First-principles data

| crystal | symmetry | case | theory | remark | surface energy [J/m2] |
|---|---|---|---|---|---|
| anatase-type tin(IV) oxide(100) slab | I4$_{1}$/amd, No. 141 | 8.0 Å film | PBE+D3(BJ) | doubtful: it includes the strain energy of another functional's geometry | 1.14 |
| gamma-molybdenum monocarbide(11$\bar{2}$0) slab | - | 5.8 Å film | DFT (PBEsol) | - | 3.73 |
| GaInN$_{2}$(100) slab | Pmn2$_{1}$, No. 31 | 8.5 Å film | DFT (PBE) | - | 1.24 |
| SrSc2HfGe2 | I4mm | (100) surface, 8.5 Å film | DFT (PBE) | - | 0.83 |